First-principles data

We ran HSE on a neutral Pd vacancy (VPd) in SnPdHf (space group P63mc, #186) (36-atom cell) and found that its density of states within about 0.4 eV of the Fermi level is 0.180 states/eV per atom.

When an Y substitutional on Zr (YZr) in rock-salt zirconium nitride (1 in 16) is calculated with HSE, the density of states within about 0.4 eV of the Fermi level is 0.269 states/eV per atom.

We ran TASK on a neutral Ge vacancy (VGe) in RhPdCaGe2 (space group I-4m2, #119) (25-atom cell) and found that its density of states within about 0.4 eV of the Fermi level is 0.466 states/eV per atom.

When Mg2Ir2Si (space group P4/mbm) is calculated with HISS, the density of states within about 0.4 eV of the Fermi level is 0.276 states/eV per atom.

When a F substitutional on C (FC) (next to 3 Al and 3 Zr) in Zr2Al4C5 (space group R-3m, #166) (1 in 20) is calculated with r²SCAN, the density of states within about 0.4 eV of the Fermi level is 0.125 states/eV per atom.

We ran OFR2 on a neutral Sc vacancy in ScTaRuIr (space group F-43m) (32-atom cell) and found that its density of states within about 0.4 eV of the Fermi level is 0.772 states/eV per atom.

When Ag8InTe6 (space group P1, #1) (far pair) is calculated with HISS, the density of states within about 0.4 eV of the Fermi level is 0.269 states/eV per atom.

When Ga6Au6NiCo2 (space group R3, #146) is calculated with BEEF-vdW, the density of states within about 0.4 eV of the Fermi level is 0.596 states/eV per atom.